DFT results

| Compound | Space group | Functional | Result |
|---|---|---|---|
| CoPtB2 | Pmn21 | r2SCAN+rVV10 | density of states within about 0.2 eV of the Fermi level 0.388 states/eV per atom |
| GaCa3 | Fm-3m | GGA-PBEsol | density 2.706 g/cm³; mean distance to the nearest neighbour 3.358 Å; lattice constant a 7.755 Å; mean distance from the Ca site to its 8 nearest neighbours 3.358 Å |